Calculated properties

PBEsol on HSE06 geometries gives a substitutional C impurity at the O site in rutile O₂Sn (space group No. 136) (charge -1, spin 1/2, about C2v symmetry, nucleus: Sn with 5 O at 2.06 to 2.12 Å and 1 C at 2.08 Å, 2.08 Å from the atom with the most spin, mean of 3 alike) (remark: the isotropic part lacks core polarization) an isotropic ¹¹⁹Sn hyperfine coupling constant A_iso of 628 MHz and an axial component b of the tin-119 hyperfine tensor (A∥ = A_iso + 2b) of -12.0 MHz.